First-principles data

At the r²SCAN level, Cs1 S8 Sc5 (space group #12) shows an rms displacement of S along the a axis at 298 K of 0.090 Å, an rms displacement of S along the b axis at 298 K of 0.086 Å and a S c-axis RMS displacement at 298 K of 0.094 Å.
At the HSE06 with spin–orbit coupling level, holes in F8 Ga1 In5 (space group #82) shows a thermopower at 300 K for a doping level of 1e+18 cm⁻³ of 757 μV/K, a thermopower at 300 K for a doping level of 1e+19 cm⁻³ of 558 μV/K, a thermopower at 300 K for a doping level of 1e+20 cm⁻³ of 361 μV/K and a thermopower at 300 K for a doping level of 1e+21 cm⁻³ of 168 μV/K.
At the r2SCAN+rVV10 level, Ge4 Se3 Te1 (space group #160) (at T = 300 K) shows a 100 × F_cubic/F_harmonic at classical thermal displacements of 24, a percentage share of four-phonon interactions in the scattering of heat-conducting phonons of 9 and a 100 × κ_C/(κ_P + κ_C) of 9.
At the r2SCAN+U level, Gd5 O12 V2 (space group #5) (at T = 300 K) shows a 100 × F_cubic/F_harmonic at classical thermal displacements of 15, a percentage share of four-phonon interactions in the scattering of heat-conducting phonons of 5 and a 100 × κ_C/(κ_P + κ_C) of 7.
At the r²SCAN level, N2 Sr3 (space group #148) (at T = 300 K) shows a median free path ℓ of the phonons that carry heat of 27 nm, a median group velocity of heat-carrying phonons of 2.4 km s⁻¹ and a κ-weighted median phonon relaxation time of 11 ps.
At the HSE06 with spin–orbit coupling level, conduction-band electrons in As1 Ba2 Mg1 P1 (space group #36) shows a thermopower at 300 K for a doping level of 1e+18 cm⁻³ of -410 μV/K, a thermopower at 300 K for a doping level of 1e+19 cm⁻³ of -219 μV/K, a thermopower at 300 K for a doping level of 1e+20 cm⁻³ of -74 μV/K and a thermopower at 300 K for a doping level of 1e+21 cm⁻³ of -33 μV/K.
At the HSE level, O5 Sc2 V1 (space group #1) shows an electronic contribution to the dielectric constant of 4.63, a refractive index n of 2.15, a birefringence of 0.082, a below-gap reflectance of 0.134 and an electronic part of the polarisability (α_el) of 11.5 Å³ per formula unit.
At the HSE06 with spin–orbit coupling level, holes in Ag2 Ga2 S3 Te1 (space group #5) shows a thermopower at 600 K for a doping level of 1e+18 cm⁻³ of 688 μV/K, a thermopower at 600 K for a doping level of 1e+19 cm⁻³ of 491 μV/K, a thermopower at 600 K for a doping level of 1e+20 cm⁻³ of 306 μV/K and a thermopower at 600 K for a doping level of 1e+21 cm⁻³ of 153 μV/K.
According to HSE06 with spin–orbit coupling, Sb2OSe2 (space group C2/m) has an undoped thermopower S at 900 K with relaxation time inversely proportional to the DOS of -819 μV/K.
At the r²SCAN level, B1 Cl2 K1 O3 Zn2 (space group #155) shows a d_NN(B–O) of 1.37 Å, a d_NN(Zn–O) of 1.95 Å, a d_NN(Zn–Cl) of 2.25 Å and a d_NN(K–Cl) of 3.19 Å.
At the HSE06 with spin–orbit coupling level, Pd4 Sb4 Ti1 Zr2 (space group #121) shows an undoped electrical conductivity over relaxation time along the a axis at 600 K of 0.0044 ×10¹⁸ per Ω m s, an undoped electrical conductivity over relaxation time along the a axis at 900 K of 0.11 ×10¹⁸ per Ω m s, a σ_c/τ (undoped, 600 K) of 0.0021 ×10¹⁸ per Ω m s and a σ_c/τ (undoped, 900 K) of 0.061 ×10¹⁸ per Ω m s.
At the r²SCAN level, Ag1 Sn1 Tb1 (space group #186) shows a resistivity temperature coefficient α at 300 K of 0.35 % per K, a resistivity ρ at T = 77 K of 6.3 μΩ-cm, a resistivity of a 8 nm nanowire along the most favorable of the three axes at 300 K of 87 μΩ-cm, a 300 K current-weighted mean free path of conduction electrons of 29 nm, a Drude scattering time τ at 300 K of 44 fs and an electron thermal conductivity k_e at 300 K (WF law) of 23 W/m·K.
At the r2SCAN and r2SCAN+rVV10 level, Sr5P4 (space group Cmce) shows an electronic contribution to the dielectric constant of 7.36, an ionic dielectric constant of 9.86, a refractive index n of 2.71, a birefringence of 0.028, a below-gap reflectance of 0.213 and an electronic part of the polarisability (α_el) of 40.2 Å³ per formula unit.
According to r²SCAN, NbRuSb half-Heusler has a single-crystal elastic constant C11 of 282 GPa, a single-crystal elastic constant C12 of 132 GPa and a single-crystal elastic constant C44 of 72.0 GPa.
According to r²SCAN, B4 S7 Sn1 (space group #31) has an rms displacement of S along the a axis at 298 K of 0.074 Å, an rms displacement of S along the b axis at 298 K of 0.077 Å and a S c-axis RMS displacement at 298 K of 0.074 Å.
At the HSE06 with spin–orbit coupling level, holes in kesterite Ag2ZnSnTe4 shows a thermopower at 300 K for a doping level of 1e+18 cm⁻³ of 404 μV/K, a thermopower at 300 K for a doping level of 1e+19 cm⁻³ of 227 μV/K, a thermopower at 300 K for a doping level of 1e+20 cm⁻³ of 92 μV/K and a thermopower at 300 K for a doping level of 1e+21 cm⁻³ of 28 μV/K.
At the r²SCAN level, tetragonal YNbO4 (space group #88) shows an electronic contribution to the dielectric constant of 4.42, an ionic dielectric constant of 14.2, a refractive index n of 2.10, a birefringence of 0.065, a below-gap reflectance of 0.126 and an electronic part of the polarisability (α_el) of 9.43 Å³ per formula unit.
At the HSE06 with spin–orbit coupling level, conduction-band electrons in Bi4 Ca1 O9 (space group #13) shows a thermopower at 900 K for a doping level of 1e+18 cm⁻³ of -694 μV/K, a thermopower at 900 K for a doping level of 1e+19 cm⁻³ of -496 μV/K, a thermopower at 900 K for a doping level of 1e+20 cm⁻³ of -302 μV/K and a thermopower at 900 K for a doping level of 1e+21 cm⁻³ of -130 μV/K.
According to r²SCAN, F4 Mg1 Zn1 (space group #30) (at T = 300 K) has a 100 × F_cubic/F_harmonic at classical thermal displacements of 21, a percentage share of four-phonon interactions in the scattering of heat-conducting phonons of 6 and a 100 × κ_C/(κ_P + κ_C) of 9.
According to r²SCAN, cadmium thiogallate (CdGa2S4) has a highest polar LO phonon frequency of 390 cm⁻¹.
At the r²SCAN level, Gd2 Ir1 O6 (space group #19) (at T = 300 K) shows a phonon thermal conductivity of 3.7 W/m·K, a lattice thermal conductivity κ_pure of isotopically pure material of 3.7 W/m·K, a κ_lat (grain size 100 nm) of 2.3 W/m·K, a thermal diffusivity of the lattice of 1.5 mm²/s, a volumetric specific heat at constant volume of 2.43 MJ/(m³ K) and an anharmonic phonon linewidth as a percentage of phonon frequency (weighted by heat capacity) of 1.7.
According to r²SCAN, Bi1 Co2 Ga1 Nb2 (space group #122) (at T = 600 K) has a phonon thermal conductivity of 6.0 W/m·K, a lattice thermal conductivity κ_pure of isotopically pure material of 6.0 W/m·K, a κ_lat (grain size 100 nm) of 4.3 W/m·K, a thermal diffusivity of the lattice of 2.5 mm²/s, a volumetric specific heat at constant volume of 2.40 MJ/(m³ K) and an anharmonic phonon linewidth as a percentage of phonon frequency (weighted by heat capacity) of 1.2.
According to r²SCAN, Ba1 Cu1 P3 Si2 (space group #11) has a phonon contribution to the Helmholtz free energy (T = 50 K) of 44 meV atom⁻¹, a phonon contribution to the Helmholtz free energy (T = 100 K) of 40 meV atom⁻¹, a phonon contribution to the Helmholtz free energy (T = 200 K) of 24 meV atom⁻¹, a phonon contribution to the Helmholtz free energy (T = 298 K) of -2 meV atom⁻¹, a phonon contribution to the Helmholtz free energy (T = 600 K) of -120 meV atom⁻¹ and a phonon contribution to the Helmholtz free energy (T = 1000 K) of -336 meV atom⁻¹.
At the r²SCAN level, TaON (space group C2/m) (at 300 K) shows a κ_ph ∥ a of 6.8 W/m·K, a κ_lat (b axis) of 12 W/m·K and a phonon thermal conductivity parallel to c of 6.8 W/m·K.
At the r2SCAN with spin–orbit coupling level, holes in Hf1 O4 Ti1 (space group #18) shows a thermopower at 300 K for a doping level of 1e+18 cm⁻³ of 678 μV/K, a thermopower at 300 K for a doping level of 1e+19 cm⁻³ of 482 μV/K, a thermopower at 300 K for a doping level of 1e+20 cm⁻³ of 296 μV/K and a thermopower at 300 K for a doping level of 1e+21 cm⁻³ of 149 μV/K.
At the HSE06 with spin–orbit coupling level, conduction-band electrons in B4 O7 Pb1 (space group #31) shows a thermopower at 600 K for a doping level of 1e+18 cm⁻³ of -565 μV/K, a thermopower at 600 K for a doping level of 1e+19 cm⁻³ of -368 μV/K, a thermopower at 600 K for a doping level of 1e+20 cm⁻³ of -182 μV/K and a thermopower at 600 K for a doping level of 1e+21 cm⁻³ of -41 μV/K.
According to r2SCAN+rVV10 and r2SCAN, Ag1 Sc1 Te2 (space group #164) has a Raman shift of the strongest line of 133 cm⁻¹, a Raman peak area percent (strongest line) of 77, an absolute Raman scattering efficiency of the strongest line of 13000 ×10⁻⁹ per cm per sr, a Raman scattering efficiency integrated over the whole spectrum of 17000 ×10⁻⁹ per cm per sr and an average electronic permittivity ε_el of 14.09.
According to HSE06 with spin–orbit coupling, conduction-band electrons in Ge1 O6 Pd2 (space group #12) has a highest power factor normalised by the relaxation time at 300 K of 8.4 ×10¹⁰ W/(m K² s), a highest power factor normalised by the relaxation time at 600 K of 26 ×10¹⁰ W/(m K² s) and a highest power factor normalised by the relaxation time at 900 K of 45 ×10¹⁰ W/(m K² s).
At the r2SCAN+U level, Ag3 Cr1 F6 (space group #167) shows an upper limit of the phonon spectrum of 566 cm⁻¹, a highest long-wavelength LO phonon frequency ω_LO of 564 cm⁻¹, an average phonon frequency ⟨ω⟩ of 215 cm⁻¹, a Debye temperature θ_D from the average phonon frequency of 412 K, a width of the widest forbidden frequency range between phonon bands of 98 cm⁻¹ and an E_ZPE of 39.9 meV atom⁻¹.
According to r2SCAN+U, C2 Mn1 O6 (space group #14) (at T = 300 K) has a median phonon group velocity (heat-carrying modes, κ_max direction) of 3.3 km s⁻¹ and a median heat-carrier lifetime in the most thermally conductive direction of 7.3 ps.
According to r²SCAN, Ba3 C3 N3 Rh1 (space group #176) has a position of the strongest infrared absorption band of 1722 cm⁻¹, a maximum IR mode intensity of 8655 km/mol, a summed IR intensity ΣI_IR of 11560 km/mol and a highest polar LO phonon frequency of 1768 cm⁻¹.
At the r2SCAN+U level, Mg2 Mn1 O6 Ta1 (space group #1) (at T = 300 K) shows a phonon thermal conductivity of 7.2 W/m·K, a lattice thermal conductivity κ_pure of isotopically pure material of 7.2 W/m·K, a κ_lat (grain size 100 nm) of 4.4 W/m·K, a thermal diffusivity of the lattice of 2.5 mm²/s, a volumetric specific heat at constant volume of 2.93 MJ/(m³ K) and an anharmonic phonon linewidth as a percentage of phonon frequency (weighted by heat capacity) of 1.7.